Ni8Si in I4/mmm was studied in r²SCAN, where its shear modulus G equals 99 GPa and its Young's modulus (Y) equals 259 GPa.
LuMn26Co27 in Pm-3m was studied in r²SCAN, where its shear modulus G equals 110 GPa and its Young's modulus (Y) equals 278 GPa.
Within r²SCAN, Li6Mg6In6Te17Se in P1 is found to have a shear modulus G of 12 GPa and a Young's modulus (Y) of 32 GPa.
Within r²SCAN, MgB16N16 in P3m1 is found to have a shear modulus G of 357 GPa and a Young's modulus (Y) of 806 GPa.
CeNb2C3 in P-3m1 was studied in GGA-PBEsol, where its shear modulus G equals 146 GPa and its Young's modulus (Y) equals 365 GPa.
CrCo7As24 in R-3 was studied in r²SCAN, where its shear modulus G equals 89 GPa and its Young's modulus (Y) equals 214 GPa.
Within r²SCAN, LaPr2BiO4I4 in P4mm is found to have a shear modulus G of 17 GPa and a Young's modulus (Y) of 42 GPa.
Within r²SCAN, Ta2NbCdP2S2 in Pmn21 is found to have a shear modulus G of 39 GPa and a Young's modulus (Y) of 103 GPa.
Within r²SCAN, LiSc3Sb2Te2 in R-3m is found to have a shear modulus G of 29 GPa and a Young's modulus (Y) of 72 GPa.
Ag2CdSnSe3S in Cm was studied in r2SCAN+rVV10, where its shear modulus G equals 12 GPa and its Young's modulus (Y) equals 33 GPa.
Within r2SCAN+U, ScIrMo6O16 in Immm is found to have a shear modulus G of 95 GPa and a Young's modulus (Y) of 251 GPa.
Within r²SCAN, PtCuZn2 in I4/mmm is found to have a shear modulus G of 48 GPa and a Young's modulus (Y) of 130 GPa.
TiNbMo in P3m1 was studied in r²SCAN, where its shear modulus G equals 46 GPa and its Young's modulus (Y) equals 128 GPa.
As2S3 in I213 was studied in r2SCAN+rVV10, where its shear modulus G equals 1 GPa and its Young's modulus (Y) equals 2 GPa. As measured, As2S3 (amorphous) has a shear modulus of 6.1 GPa and a Young's modulus of 15.9 GPa (298 K).
Sr3GeN3 in R-3 was studied in r²SCAN, where its shear modulus G equals 42 GPa and its Young's modulus (Y) equals 105 GPa.
MgTh2N3 in Immm was studied in r²SCAN, where its shear modulus G equals 98 GPa and its Young's modulus (Y) equals 246 GPa.
Within r2SCAN+rVV10, Sr4MgTe5 in R-3m is found to have a shear modulus G of 22 GPa and a Young's modulus (Y) of 56 GPa.
Mg8Rh3IrCu12 in R-3m was studied in r²SCAN, where its shear modulus G equals 49 GPa and its Young's modulus (Y) equals 129 GPa.
Within r2SCAN+rVV10, monoclinic Ga2S3 is found to have a shear modulus G of 28 GPa and a Young's modulus (Y) of 69 GPa.
RbGa3O5 in Pna21 was studied in r²SCAN, where its shear modulus G equals 34 GPa and its Young's modulus (Y) equals 88 GPa.
Within r2SCAN+U, AuV2O6 in P-1 is found to have a shear modulus G of 15 GPa and a Young's modulus (Y) of 38 GPa.
τ-boride Ta2Ni21B6 was studied in r²SCAN, where its shear modulus G equals 101 GPa and its Young's modulus (Y) equals 267 GPa.
MgSi2C2 in R-3m was studied in r²SCAN, where its shear modulus G equals 147 GPa and its Young's modulus (Y) equals 341 GPa.
Within r²SCAN, Y8Th4Co5Al in Immm is found to have a shear modulus G of 27 GPa and a Young's modulus (Y) of 71 GPa.